Computed values

Fm-3m LaSb(100) on Im-3m W(100), fit 2 was studied in r²SCAN+rVV10, where its separation work equals 3.49 J/m^2, its shortest nearest-neighbour distance across the interface equals 2.87 Å and its contact potential difference equals -0.609 eV.
Within r²SCAN+rVV10, B₆As(101̄1) [R3̄m]/Cu₂O(110) [Pn3̄m], lattice match 3 is found to have a separation work of 1.34 J/m^2, a shortest nearest-neighbour distance across the interface of 2.04 Å and an interfacial dipole shift of 0.733 eV.
monolayer PbO stacked on monolayer MoSe₂ was studied in HSE06 with r²SCAN's spin-orbit shift, where its calculated bandgap of MoSe₂ equals 1.79 eV and its calculated bandgap of PbO equals 3.56 eV.
Within r²SCAN+rVV10 with HSE06 band edges, the LaSe(100) [Fm3̄m]/YF₃(010) [Pnma] interface (remark: this method failed a lab check: a barrier's change between two metals on one substrate) is found to have an E_c − E_F at the interface of 1.86 eV and an E_F − E_v at the interface of 8.45 eV.
Within r²SCAN+rVV10, PdBi₂/single-layer MoS₂ is found to have an unrelaxed W_sep of 0.375 J/m^2, a monolayer–substrate separation of 3.39 Å, a contact work function of 3.81 eV and a ΔE_vac on adding the sheet of 0.672 eV.
Within r²SCAN+rVV10, CaSe(100) [Fm3̄m]/BaZnF₄(010) [Cmc2₁] is found to have a separation work of 0.772 J/m^2, a shortest nearest-neighbour distance across the interface of 2.27 Å and an interfacial dipole shift of 0.762 eV.
Within r²SCAN+rVV10, Immm V3B4(001) on Pnnm FeSe2(010), fit 3 (remark: this method failed a lab check: work of separation) is found to have a separation work of 2.80 J/m^2.
the ScBO₃(101̄1) [R3̄c]/ScNbO₄(010) [P2/c] heterojunction was studied in r²SCAN+rVV10 with HSE06 band edges, where its valence band lineup (ScBO₃ measured from ScNbO₄) equals -0.0130 eV and its conduction band lineup (ScBO₃ measured from ScNbO₄) equals 1.17 eV.
Within HSE06, monoclinic Ca₃Al₂As₄ (C2/c, monoclinic) is found to have a calculated band-gap energy of 1.7 eV.
Ca₃PN(100) [Pm3̄m]/BaMg₂Sb₂(101̄1) [P3̄m1] was studied in r²SCAN+rVV10, where its separation work equals 1.08 J/m^2, its shortest nearest-neighbour distance across the interface equals 2.01 Å and its interfacial dipole shift equals -0.675 eV.
Si₂CN₄(100) [Aea2]/ZnP₂(001) [P4₃2₁2] was studied in r²SCAN+rVV10, where its separation work equals 0.943 J/m^2, its shortest nearest-neighbour distance across the interface equals 1.67 Å and its interfacial dipole shift equals 0.952 eV.
monoclinic Ba₂Cu₂O₃ (C2/m, monoclinic) was studied in r2SCAN, where its volumetric mass density equals 5.05 g/cm3, its E_compound − E_competing phases equals 41 meV/atom and its E_coh per atom equals 4.75 eV atom⁻¹.
Within r²SCAN+rVV10, Nb₃Te(100) [Pm3̄n]/LaN(100) [Fm3̄m] (remark: this method failed a lab check: work of separation) is found to have a separation work of 2.18 J/m^2.
Within r²SCAN+rVV10, Fm-3m Pt(100) on I4/mmm Ba4Sb2O(001) (remark: this method failed a lab check: work of separation) is found to have a separation work of 2.08 J/m^2.
Within r²SCAN+rVV10, P63/mmc Re(10-10) on P-31c Ti6O(10-10) is found to have a separation work of 5.03 J/m^2, a shortest nearest-neighbour distance across the interface of 2.42 Å and a contact potential difference of 1.60 eV.
the ZnSe–Al₀.₄₃₇₅Ga₀.₅₆₂₅As heterointerface, (110) orientation, at the in-plane lattice constant of GaAs was studied in HSE06 with spin–orbit coupling, where its valence band lineup (ZnSe measured from Al₀.₄₃₇₅Ga₀.₅₆₂₅As) equals -0.777 eV, its calculated bandgap of ZnSe equals 2.32 eV and its calculated bandgap of Al₀.₄₃₇₅Ga₀.₅₆₂₅As equals 1.92 eV.
Within r²SCAN+rVV10, BaO(100) [Fm3̄m]/CdZnTe₂(001) [P4̄m2] [zincblende (100)] is found to have a separation work of 0.768 J/m^2, a shortest nearest-neighbour distance across the interface of 1.91 Å and an interfacial dipole shift of -2.47 eV.
the BaSe(100) [Fm3̄m]/Cu₂ZnSnS₄(001) [I4̄] heterojunction, lattice match 2 was studied in r²SCAN+rVV10 with HSE06 band edges, where its valence band lineup (BaSe measured from Cu₂ZnSnS₄) equals -0.960 eV and its conduction band lineup (BaSe measured from Cu₂ZnSnS₄) equals 0.378 eV.
Within r²SCAN+rVV10, P42/mnm GeO2(100) on P63mc CdSe(10-10) is found to have a separation work of 0.325 J/m^2, a shortest nearest-neighbour distance across the interface of 3.04 Å and an interfacial dipole shift of 0.500 eV.
the TaSe₃(101̄) [P2₁/m]/HfO₂(101) [P4₂/nmc] interface was studied in r²SCAN+rVV10 with HSE06 band edges (remark: this method failed a lab check: a barrier's change between two metals on one substrate), where its E_c − E_F at the interface equals 3.71 eV and its E_F − E_v at the interface equals 2.59 eV.
hexagonal Ni₂MnTe₃ (P6₃/mmc, hexagonal) was studied in r2SCAN, where its magnetic moment equals 0.0 μ_B/atom.
Within r²SCAN+rVV10 with HSE06 band edges, the Cr₂AlC(0001) [P6₃/mmc]/InSe(0001) [R3m] interface (remark: this method failed a lab check: a barrier's change between two metals on one substrate) is found to have an E_c − E_F at the interface of 0.730 eV and an E_F − E_v at the interface of 0.394 eV.
Within r²SCAN+rVV10, W₂C(010) [Pbcn]/Ca₂V₂O₇(101) [P1̄], lattice match 2 is found to have a shortest nearest-neighbour distance across the interface of 1.87 Å.
Within HSE06 with spin–orbit coupling, the In₀.₀₆₂₅Al₀.₈₇₅Ga₀.₀₆₂₅Sb–InAs heterointerface, (001) orientation, at the in-plane lattice constant of InAs₀.₉₃₇₅Sb₀.₀₆₂₅ is found to have a conduction band lineup (InAs measured from In₀.₀₆₂₅Al₀.₈₇₅Ga₀.₀₆₂₅Sb) of -1.39 eV, a valence band lineup (In₀.₀₆₂₅Al₀.₈₇₅Ga₀.₀₆₂₅Sb measured from InAs) of 0.266 eV, a calculated bandgap of In₀.₀₆₂₅Al₀.₈₇₅Ga₀.₀₆₂₅Sb of 1.38 eV and a calculated bandgap of InAs of 0.254 eV.